DFT results

crystal & symmetry & system & functional & remark & result & lab value \\
\hline
yttrium tantalum carbide (YTaC$_{2}$) & R$\bar{3}$m & (10$\bar{1}$0) surface plane, 3.8 Å thin film & r2SCAN & - & surface energy 2.9 J/m² & - \\
titanium tin selenide (TiSnSe$_{4}$) & Imma & (110) surface plane, 10.4 Å thin film & PBE & - & electron affinity 5.2 eV & - \\
IrCo$_{2}$ intermetallic & Immm & (100) surface plane, 6.4 Å thin film & revPBE & doubtful & work function 4.5 eV & - \\
CaC2-type barium peroxide & - & (001) surface plane, 16.9 Å thin film & optB86b-vdW & - & electron affinity 2.2 eV & - \\
hcp Cd & P63/mmc & (0001) surface, 15.9 Å film & PBE & - & surface energy 0.3 J/m² & Cd (phase not stated): mean surface energy = 0.67 J/m² (573 K) \\
YIn2N3 & Immm & (010) surface, 4.8 Å film & PET-OMAD-S+D3(BJ) (machine-learned potential) & - & surface energy 1.3 J/m² & - \\
ordered KI$_{0.5}$Br$_{0.25}$Cl$_{0.25}$ & I4/mmm & - & PBE0 & doubtful: it includes the strain energy of another functional's geometry & energy of mixing from K4Br3Cl and K4I3Cl in the Im-3m structure 9.771 meV/atom & - \\
TiSiC$_{2}$ & P6$_{3}$mc & - & SevenNet-0 (machine-learned potential) & - & bulk modulus 192 GPa & - \\
ordered Si$_{0.5}$Ge$_{1.5}$N$_{2}$O & P1 & - & PBE+D3 & doubtful: it includes the strain energy of another functional's geometry & energy of mixing from Si2N2O and Ge2N2O in the Cmc21 structure 3.103 meV/atom & - \\
MgSiSb$_{2}$ & Pna2$_{1}$ & (010) surface plane, 9.0 Å thin film & PBE & - & electron affinity 4.1 eV & - \\
SnGe$_{2}$SeTe$_{2}$ & P3m1 & - & LDA & - & calculated widest gap near the Fermi level 0.409 eV; calculated gap between filled and empty levels 0.409 eV & - \\
ordered YTa$_{0.5}$Nb$_{0.5}$O$_{4}$ & P2 & neutral Ta$_{i}$ center, simulation box of 24 atoms & PBE & - & largest shift of a host atom 0.287 Å & - \\